Calculated properties

[MACE-MPA-0 (machine-learned potential)] hexagonal Ge1 Ni1 Pd1 (10-10) surface (P-62m), 10.8 Å thick: surface energy γ = 1.36 J m⁻²
[SevenNet-l3i5 (machine-learned potential)] orthorhombic La1 Sn1 (001) surface (Cmcm), 6.6 Å thick: surface energy γ = 0.58 J m⁻²